First-principles data

[LDA] ScZn2Ge in P4/mmm, neutral missing Ge atom, 32-atom cell, from the pure elements (remark: doubtful: it includes the strain energy of another functional's geometry): E_form = 2.10 eV
[HSE06] LaAg2Zn in R-3m, neutral Ag-on-Zn antisite, 32-atom cell, from the pure elements (remark: doubtful: it includes the strain energy of another functional's geometry): E_form = 0.22 eV
[PBEsol] Mg2Au4AgZn in P4/mmm, neutral Au antisite on the Ag site, 32-atom cell, from the pure elements: E_form = -0.11 eV
[PBEsol] CsTe4 in P21/c, neutral native Te interstitial, 40-atom cell, Cs-rich: E_form = 1.38 eV
[r2SCAN+D3(BJ)] In4Ga4As3Sb5 in Pmm2, neutral native As interstitial, 32-atom cell, from the pure elements: E_form = 2.33 eV
[r2SCAN+SOC] LaRh2Zn3 in P6/mmm, neutral missing Rh atom, 36-atom cell, from the pure elements (remark: doubtful: it includes the strain energy of another functional's geometry): E_form = 1.44 eV
[LAK] Rb2KAg3Sb2 in R-3m, neutral K antisite on the Ag site, 32-atom cell, from the pure elements (remark: doubtful: it includes the strain energy of another functional's geometry): E_form = 0.79 eV
[LDA] InGa5Te3Se3, neutral Te antisite on the Ga site (site 5 of 5) in a sheet, 36-atom cell, from the pure elements (remark: doubtful: it includes the strain energy of another functional's geometry): E_form = 2.24 eV
[MS-PBEl] Hf5Pt3 in P63/mcm, neutral native Hf interstitial, 32-atom cell, Hf-rich (remark: doubtful: it includes the strain energy of another functional's geometry): E_form = 2.83 eV
[MACE-MPA-0 (machine-learned potential)] ScZr4 in C2/m, neutral Zr interstitial, 30-atom cell, Sc-rich: E_form = 2.62 eV
[HSE06] MgCd2ZnO4 in P2/m, neutral missing Zn atom, 32-atom cell, from the pure elements (remark: doubtful: it includes the strain energy of another functional's geometry): E_form = 6.29 eV
[BEEF-vdW] WRuNi2 in P4/mmm, neutral missing W atom, 32-atom cell, from the pure elements (remark: doubtful: it includes the strain energy of another functional's geometry): E_form = 0.96 eV
[PBEsol] Zr4GaPN2 in P-6m2, neutral native P interstitial, 32-atom cell, from the pure elements (remark: doubtful: a reported test of magnetic order or of stability may not show what is said of it): E_form = -0.41 eV
[LDA] Ga3Al5As8 in Cm, neutral Al vacancy (site 2 of 4), 32-atom cell, from the pure elements (remark: doubtful: it includes the strain energy of another functional's geometry): E_form = 4.05 eV
[PBEsol] Y2Ni4CuP3 in P-4m2, neutral Y antisite on the Cu site, 40-atom cell, from the pure elements: E_form = 1.20 eV
[r²SCAN] K6CdTe4 in P63mc, neutral missing Cd atom, 44-atom cell, from the pure elements: E_form = 3.40 eV
[r2SCAN+rVV10] K3Ta2NbO9 in Cmmm, neutral missing O atom (site 2 of 4), 30-atom cell, from the pure elements: E_form = 6.24 eV
[LDA] K2AgCoH6 in P-3m1, neutral missing K atom, 30-atom cell, from the pure elements (remark: doubtful: it includes the strain energy of another functional's geometry): E_form = 3.20 eV
[HSE06] TaNiSi in P-62m, neutral missing Si atom (next to 3 Ni and 6 Ta), 27-atom cell, from the pure elements (remark: doubtful: it includes the strain energy of another functional's geometry): E_form = 3.25 eV
[PET-OMAD-S (machine-learned potential)] Hf2ZrNbN4 in Pmm2, neutral missing N atom (site 4 of 4), 32-atom cell, from the pure elements: E_form = 3.58 eV
[MACE-MPA-0 (machine-learned potential)] HfIrCoAl in F-43m, neutral Co antisite on the Hf site, 32-atom cell, from the pure elements: E_form = 2.08 eV
[r²SCAN] SrIrGe3 in I4mm, neutral missing Ge atom (5-fold site), 25-atom cell, from the pure elements: E_form = 1.84 eV
[HSE06] CrPd14Te in P4/mmm, neutral missing Pd atom (site 1 of 5), 32-atom cell, from the pure elements (remark: doubtful: it includes the strain energy of another functional's geometry): E_form = 1.47 eV
[PBEsol] LaAgCdP2 in P3m1, neutral missing P atom (next to 3 Ag, 1 Cd and 3 La), 45-atom cell, from the pure elements: E_form = 2.51 eV